DFT results

arsenic vacancy near the HfO2/GaAs(110) interface, 0.9 Å into the GaAs from interface 1, the upper (110) face of GaAs against HfO2, site bonded to 3 Ga + 1 Hf; r2SCAN (remark: one site in one model; includes a wider rearrangement of the stack; the defect moves or rebonds away from this site; not converged with the cell's size; the same calculation in HSE06 missed its lab check); Et − Ev (-1/-3), GaAs 0.75 eV